First-principles data

formula & symmetry & case & method & net magnetic moment [μB per atom] \\
\hline
Zn5NiO6 & #12 & +4.5% shear strain between [100] and [010] & HSE06 & 0.2 \\